Simulation summary

crystal  space group  system  theory  remark  result
rhombohedral In2NAs  #160  +1.5% (11-20) biaxial strain  PBE  -  density of states within about 0.2 eV of the Fermi energy 0.207 states/eV per atom; strain energy per atom 3.660 meV/atom; half-trace of the in-plane stress tensor (compression negative) 1.706 GPa
hexagonal Ti2Zr  #191  +1% (0001) biaxial strain  PBEsol  -  density of states within about 0.2 eV of the Fermi energy 1.097 states/eV per atom; average electron speed at the Fermi level 2.390 10⁵ m/s; strain energy per atom 1.647 meV/atom; half-trace of the in-plane stress tensor (compression negative) 2.204 GPa
NiCu  Cmmm  -  WC  doubtful  density of states within about 0.2 eV of the Fermi energy 0.878 states/eV per atom
orthorhombic SnGe  #69  +4.5% biaxial strain in (001), no Poisson relaxation  PBE  -  density of states within about 0.2 eV of the Fermi energy 0.487 states/eV per atom; average electron speed at the Fermi level 7.875 10⁵ m/s; strain energy per atom 37.10 meV/atom; half-trace of the in-plane stress tensor (compression negative) 4.940 GPa
tetragonal VInBa2O6  #123  using the Ba2InNbO6 cell parameters  r2SCAN+rVV10  -  density of states within about 0.2 eV of the Fermi energy 0.090 states/eV per atom
rhombohedral CrTi2Hf2C5  #166  +2% biaxial strain in (0001), no Poisson relaxation  PBEsol  doubtful  density of states within about 0.2 eV of the Fermi energy 0.305 states/eV per atom
trigonal Al2CaGe2  #164  -  WC  -  density of states within about 0.2 eV of the Fermi energy 0.120 states/eV per atom
trigonal Cd2SnSe2Te  #156  P = 3 GPa  r²SCAN  -  density of states within about 0.2 eV of the Fermi energy 0.124 states/eV per atom